DFT results

AcI$_{2}$F (R3m, #160) by r2SCAN shifted to the HSE06 gap + spin-orbit coupling → photon energy at which the direct absorption coefficient reaches 1 μm⁻¹ 4.02 eV, calculated absorption threshold measured from the band-gap energy 0.08 eV, photon energy at which the direct absorption coefficient reaches 10 μm⁻¹ 5.08 eV, α$_{dir}$(589 nm) 0.00 per μm, ideal solar cell efficiency η (thickness L = 0.5 μm, direct absorption) 0.0 %